vdW-DF3-opt2 gives the (0 1 0) surface of MgBa$_{3}$Ge$_{2}$ in Ibam (slab thickness = 23.0 Å) (remark: doubtful: it includes the strain energy of another functional's geometry) a γ$_{surf}$ of 0.49 J m⁻².
r2SCAN gives AlIrRuMo$_{5}$ in Pmm2 a density of states N(E) averaged over approximately E$_{F}$ ± 0.4 eV of 0.583 states/eV per atom.
HISS gives a free-standing 2D crystal of LuSbI$_{6}$ in C2 (thickness of 2 layers) an EA of 3.36 eV.
TASK predicts that antimony on the tungsten site (next to 6 Se) in MoWSeTe$_{3}$ in P3m1 (12.5% Sb substitution) (remark: doubtful) has a total spin moment per cell of 0.125 μ_B and a largest single-site spin moment (m$_{max}$) of 0.043 μ_B.
PET-OMat-S (machine-learned potential) predicts that nickel on the platinum site (next to 12 Pt) in CuPt$_{7}$ in Fm$\bar{3}$m (1 out of 28) has a substitution energy of -0.19 eV.
r2SCAN+D3(BJ)-ATM predicts that the (1 1 0) surface of Sr$_{2}$OTe in Cmcm (slab thickness = 4.1 Å) has an EA of 1.79 eV.
PBEsol gives Ge substituting for In (site 1 of 2) in In2GaAlAs4 in P3m1 (1 in 8) a substitution energy of 0.77 eV.
HSE12s gives Pd$_{3}$Rh in I4/mmm a theoretical band gap of 0.00 eV.
rVV10 predicts that a sheet of Hf3S4SeTe in Cm (2 layers) has a cleavage energy of 0.36 J m⁻².
rVV10 predicts that iodine on the sulfur site (next to 1 Mo and 2 W) in MoWS$_{2}$Se$_{2}$ in Pmm2 (1 out of 8) has a substitution energy of 2.01 eV.
r2SCAN gives LiTaIrAl in F-43m an average electron effective mass of 0.33 m0.
vdW-DF2 predicts that a neutral missing gold atom in AuNaO$_{2}$ in Cmcm (48 atoms per supercell) has a total spin moment per cell of 2.995 μ_B and a largest single-site spin moment (m$_{max}$) of 0.427 μ_B.